First-principles data

At the PBE level, Al2Ga2Sc3LuO12 (space group R3) (+1.2% axial strain in the [0001] direction) shows a frequency of the lowest Γ-point optical mode (negative values denote imaginary frequencies) of 113.9 cm⁻¹.

According to PBEsol, SiGe (space group P-6m2) (+2% axial strain along [11-20] at fixed cross-section) has a frequency of the lowest Γ-point optical mode (negative values denote imaginary frequencies) of 64.00 cm⁻¹.

At the SevenNet-l3i5 (machine-learned potential) level, PbAg2ZrTe4 (space group Cmm2) shows a frequency of the lowest Γ-point optical mode (negative values denote imaginary frequencies) of 27.53 cm⁻¹.

According to PBE, Ta3Ba2NaO10 (space group P4/mmm) has a frequency of the lowest Γ-point optical mode (negative values denote imaginary frequencies) of -110.8 cm⁻¹.

According to WC, L12 Pd3Ti (at the lattice parameters of TiZn3) has a frequency of the lowest Γ-point optical mode (negative values denote imaginary frequencies) of 140.1 cm⁻¹.

According to optB88-vdW, IrSi2 (space group Fm-3m) (+1.2% axial strain in the [001] direction) has a frequency of the lowest Γ-point optical mode (negative values denote imaginary frequencies) of 241.5 cm⁻¹.

At the LDA level, Mg2AsI (space group R3m) (-1.5% biaxial strain in the (0001) plane) shows a frequency of the lowest Γ-point optical mode (negative values denote imaginary frequencies) of 35.51 cm⁻¹.

According to PBEsol, AlGaMgSe4 (space group I-4) (external pressure of 1 GPa) has a frequency of the lowest Γ-point optical mode (negative values denote imaginary frequencies) of 77.68 cm⁻¹, a direction-averaged optical dielectric constant of 6.358, a n_∞ (orientational average) of 2.522 and a refractive index difference n_e − n_o of 0.051.